DFT results

crystal  space group  case  theory  remark  Si-29 contact hyperfine constant [MHz]  A_dip(²⁹Si) (A∥ = A_iso + 2A_dip) [MHz]
elemental silicon-I  -  substitutional Bi (Bi_Si), charge 0, spin 1/2, about Td symmetry, nucleus: Si with 3 Si at 2.33 Å and 1 Bi at 2.63 Å, with the most spin, mean of 4 alike  HSE  the cell is far too small for this state; the isotropic part lacks core polarization  -4.15  -5.24
zinc-blende Si₀.₅Ge₀.₅  -  Cd-for-Si substitution (Cd_Si), an ordered alloy, charge -1, spin 1/2, about Cs symmetry, nucleus: Si with 4 Ge at 2.39 to 2.41 Å, 6.2 Å from the atom with the most spin, mean of 2 alike  DD-PBE0 on HSE06 geometries  sensitive to the k-mesh; the isotropic part lacks core polarization  -8.45  -3.62
4H-carborundum  -  complex formed by an As-for-Si substitution and a vanadium-for-Si substitution, 4H polytype, charge +1, spin 1/2, on the hexagonal site of Si and the quasi-cubic site of Si, about Cs symmetry, nucleus: Si with 4 C at 1.86 to 1.89 Å, 3.11 Å from the atom with the most spin, mean of 2 alike  r²SCAN on HSE06 geometries  the isotropic part lacks core polarization  -31.0  -1.89
Si2N2O  Cmc21  Al on Si's site next to F on O's site, charge -1, spin 1/2, about C1 symmetry, nucleus: Si with 1 O at 1.63 Å and 3 N at 1.71 to 1.73 Å, 3.1 Å from the atom with the most spin  r²SCAN on HSE06 geometries  this charge is never the stable one; the isotropic part lacks core polarization  -35.6  -2.73